{"compound": "GaN", "space_group": "P6₃mc", "system": "Mg interstitial at a threading edge dislocation, Burgers vector 1/3⟨11-20⟩, line along [0001], glide plane (1-100), core structure: 8 ring, one defect per 10.4 Å of line", "method": "HSE06 on r2SCAN geometries", "remark": "the same calculation in r2SCAN missed its lab check in Si; the clean core has a lower form, which was corrected for; the core shifts or is rebuilt, so it depends on the defects' spacing", "E_b to the dislocation (E_b > 0 attractive), E_F at midgap, q_core = 0, q_bulk = +2 [eV]": 3.89, "segregation energy to the dislocation for charge state +2, sign chosen so that positive means attraction [eV]": 3.83}
{"compound": "Ge", "space_group": "Fd3̄m", "system": "Zn_Ge at the 90° Shockley partial, Burgers vector 1/6⟨112⟩, line along ⟨110⟩, glide plane (111), core structure: glide set, with the double-period reconstruction, one defect per 16.1 Å of line", "method": "dielectric-dependent r2SCAN hybrid on r2SCAN geometries", "remark": "the same calculation in r2SCAN missed its lab check in Si; an electronic state is unsure", "segregation energy to the dislocation for charge state -2, sign chosen so that positive means attraction [eV]": 0.52}
{"compound": "SiC", "space_group": "P6₃mc", "system": "Ti substituting for Si at the 90° Si-core basal Shockley partial, 4H polytype, Burgers vector 1/3⟨1-100⟩, line along ⟨11-20⟩, glide plane (0001), core structure: glide set, with the single-period reconstruction, one defect per 12.3 Å of line", "method": "dielectric-dependent r2SCAN hybrid on r2SCAN geometries", "remark": "the same calculation in r2SCAN missed its lab check in Si", "segregation energy to the dislocation for charge state 0, sign chosen so that positive means attraction [eV]": 0.74}
{"compound": "Si", "space_group": "Fd3̄m", "system": "Al_Si at the 90° Shockley partial, Burgers vector 1/6⟨112⟩, line along ⟨110⟩, glide plane (111), core structure: glide set, with the double-period reconstruction, one defect per 15.4 Å of line", "method": "r²SCAN", "remark": "this method missed its lab check", "binding energy to the dislocation (positive = attractive) at a Fermi level 0.07 eV above the VBM [eV]": 0.49, "binding energy to the dislocation (positive = attractive) at a Fermi level 0.59 eV above the VBM [eV]": 0.49}
{"compound": "Mo", "space_group": "Im3̄m", "system": "S interstitial at the 1/2⟨111⟩ screw dislocation, b = 1/2⟨111⟩, line direction ⟨111⟩, defect spacing of 8.1 Å along the line", "method": "PBEsol", "remark": "the same calculation in r2SCAN missed its lab check in other metals", "binding energy to the dislocation (positive = attractive) [eV]": 3.64}
{"compound": "Co", "space_group": "P6₃/mmc", "system": "Si_Co at the prismatic ⟨a⟩ edge dislocation, Burgers vector b = 1/3⟨11-20⟩, dislocation line ∥ [0001], glide plane (11̄00), defect spacing along the line 8.2 Å", "method": "r2SCAN on RPBE geometries", "remark": "this method missed its lab check in other metals; this method wrongly puts fcc cobalt below hcp", "binding energy to the dislocation (positive = attractive) [eV]": 0.30}
{"compound": "W", "space_group": "Im3̄m", "system": "nickel replacing tungsten at the pure edge (1/2)⟨111⟩ dislocation, 1/2⟨111⟩(110) slip system, dislocation line along ⟨112⟩, one defect every 7.7 Å along the dislocation", "method": "RPBE on PBEsol geometries", "remark": "the same calculation in r2SCAN missed its lab check", "binding energy to the dislocation (positive = attractive) [eV]": 1.68}
{"compound": "Cu", "space_group": "Fm-3m", "system": "Nb on Cu's site at the 1/2⟨110⟩ edge dislocation, Burgers vector 1/2⟨110⟩, line along ⟨112⟩, glide plane (111), one defect per 8.7 Å of line", "method": "PBEsol", "remark": "the same calculation in r2SCAN missed its lab check", "binding energy to the dislocation (positive = attractive) [eV]": 0.34}
{"compound": "GaAs", "space_group": "F-43m", "system": "Ga on As's site at the Ga core of the 30° Shockley partial, Burgers vector 1/6⟨112⟩, line along ⟨110⟩, glide plane (111), core structure: glide set, with its core atoms paired along the line, one defect per 16.0 Å of line", "method": "dielectric-dependent r2SCAN hybrid on r2SCAN geometries", "remark": "the same calculation in r2SCAN missed its lab check in Si", "E_b to the dislocation (E_b > 0 attractive), E_F at midgap, q_core = 0, q_bulk = -1 [eV]": 0.76}
{"compound": "Ir", "space_group": "Fm3̄m", "system": "interstitial S at the 60° dislocation with Burgers vector b = 1/2⟨110⟩, 1/2⟨110⟩(111) slip system, dislocation line along ⟨110⟩, one defect every 8.1 Å along the dislocation", "method": "r2SCAN on PBEsol geometries", "remark": "this method missed its lab check in other metals", "binding energy to the dislocation (positive = attractive) [eV]": 3.77}